## AlGaBa₃Ge₂ (space group Imm2)
r²SCAN results
density of states at the Fermi level: 0.35 per eV per atom

## Y6Fe2Au (space group Immm)
r²SCAN results
density of states at the Fermi level: 0.85 per eV per atom

## Zn₆Ag₉Sr₂ (space group P6/mmm)
r²SCAN results
density of states at the Fermi level: 0.32 per eV per atom

## Nb2Ru5AlSi2 (space group P4/mbm)
r²SCAN results
density of states at the Fermi level: 0.27 per eV per atom

## Pt₄Sc₄La₅ (space group I4/m)
r²SCAN results
density of states at the Fermi level: 1.04 per eV per atom

## Zn₅Ag₃ (space group Cmmm)
r²SCAN results
density of states at the Fermi level: 0.22 per eV per atom

## Ga₈Ag₃Mg₂ (space group C2/m)
r²SCAN results
density of states at the Fermi level: 0.32 per eV per atom

## Y₃LaS₄ (space group Cmmm)
r²SCAN results
density of states at the Fermi level: 0.46 per eV per atom

## Ru₂MnSc (space group P4/mmm)
r²SCAN results
density of states at the Fermi level: 0.69 per eV per atom

## Zn₄Au₃PdCa₂ (space group P4̄m2)
r²SCAN results
density of states at the Fermi level: 0.39 per eV per atom

## Y6AuBi2 (space group P-62m)
r2SCAN+rVV10 results
density of states at the Fermi level: 0.57 per eV per atom

## Zn₃Ti₄Sc₂N₃ (space group C2/c)
r²SCAN results
density of states at the Fermi level: 0.34 per eV per atom

## AuSb2Se (space group C2/m)
r²SCAN results
density of states at the Fermi level: 0.50 per eV per atom

## La6IrGe2 (space group P-62m)
r²SCAN results
density of states at the Fermi level: 1.24 per eV per atom

## GaYGe (space group Cc)
r²SCAN results
density of states at the Fermi level: 0.11 per eV per atom

## Al₂Ga (space group Pnma)
r²SCAN results
density of states at the Fermi level: 0.40 per eV per atom

## In₂PtLa (space group Cmcm)
r²SCAN results
density of states at the Fermi level: 0.67 per eV per atom

## Y2MgGa9 (space group P4/mmm)
r²SCAN results
density of states at the Fermi level: 0.38 per eV per atom

## Sn₂GaFe₃ (space group P6/mmm)
r²SCAN results
density of states at the Fermi level: 0.31 per eV per atom

## PdNiLa₂As₂ (space group P6̄m2)
r²SCAN results
density of states at the Fermi level: 0.22 per eV per atom

## RuCoYb₂O₆ (space group P1̄)
r2SCAN+U results
density of states at the Fermi level: 0.92 per eV per atom

## CeMgZn2 (space group Fm-3m)
r²SCAN results
density of states at the Fermi level: 0.70 per eV per atom

## NiIr3Ga4 (space group I4/mmm)
r²SCAN results
density of states at the Fermi level: 0.28 per eV per atom

## VCoSe₄ (space group Cm)
r2SCAN+rVV10 results
density of states at the Fermi level: 0.14 per eV per atom